Calculations on Ag2CdZn3Ga2S8 (space group P1) with r2SCANh yield a ΔE_f of -0.8 eV per atom.

Calculations on TlCu2Gd2 (space group Cmmm) with r²SCAN yield a ΔE_f of -0.3 eV per atom.

Calculations on BeOsMo (space group Pnma) with r²SCAN yield a ΔE_f of -0.2 eV per atom.

With r²SCAN, we obtain for Nb2LuB4 (space group Immm) a ΔE_f of -0.8 eV per atom.

With r²SCAN, we obtain for BaSr7Cr8O32 (space group P1) a ΔE_f of -2.6 eV per atom.

With r²SCAN, we obtain for Nb7B6C3 (space group Cmmm) a ΔE_f of -0.8 eV per atom.

With r²SCAN, we obtain for ordered Cd0.2Zn0.8S (space group P6_3mc) a ΔE_f of -0.9 eV per atom.

Calculations on CaMnTeO6 (space group P312) with HSE06 yield a ΔE_f of -1.8 eV per atom.